First-principles data

## ZnCd₇Cu₁₆Si₈S₃₂ (Cm, no. 8), ion: Cu, by: vacancy, directions: 1
HSE06 (on a learned potential's structures, which DFT didn't relax again where its forces were small, with any size correction from that potential's own relaxations, and in HSE06's lattice) results
V_Cu hopping barrier E_mig for the easiest percolating pathway at the HSE06 level: 0.81 eV